Computed values

Crystal	Space group	System	Theory	Result
InZnSiN3	Cc	+2.4% biaxial strain in the (001) plane, other dimensions held	PBEsol	mh* (harmonic average over directions) 0.815 m₀; strain energy 16.65 meV per atom; mean biaxial stress (tension positive) 9.103 GPa
B2LuRu3	#191	under biaxial strain of +3% in the (0001) plane, other dimensions fixed	r²SCAN	mean NN distance 2.344 angstrom; minimum first-shell distance around Lu 3.011 angstrom; maximum first-shell bond length around lutetium 3.238 angstrom
spinel CdGa2O4	#227	-	PBE	incompressibility 154 GPa
GeSSeSn	#26	-	LDA	E_f -0.39 eV atom⁻¹